Computed values

## Ni3AgAl2 in P4/mmm, No. 123
TM results
average volume per atom: 12.3 Å³ per atom

## Sc6AlN7 in R-3m, No. 166
PBEsol results
elastic stiffness c33: 456.3 GPa
elastic stiffness c44: 154.0 GPa
Poisson's ratio (Voigt–Reuss–Hill average): 0.205

## InCrO3(100) surface in Pnma, No. 62, 8.0-Å-thick slab
PBEsol results
remark: not the ground state
electron work function: 4.68 eV

## TaRuPtPd in Pmmm, neutral Ru-on-Ta antisite, 32-atom cell
HISS results
DOS within ~0.4 eV of EF: 0.511 states/eV per atom

## Hf2GaN in R-3m, Zr substituting for Hf, 1 in 14
optB88-vdW results
DOS within ~0.4 eV of EF: 0.351 states/eV per atom

## Fe2PdNi in I4/mmm, No. 139
r²SCAN results
remark: without LO-TO splitting
top zone-centre optical mode: 273 1/cm

## Ba2YPdO6 in Fm-3m, No. 225, neutral palladium vacancy, 40-atom supercell
HSE06 results
DOS within ~0.4 eV of EF: 0.657 states/eV per atom

## BaIn4Ge2 in P42/mnm, No. 136, tin substituting for germanium, 1 of 8 replaced
PBEsol results
DOS within ~0.4 eV of EF: 0.469 states/eV per atom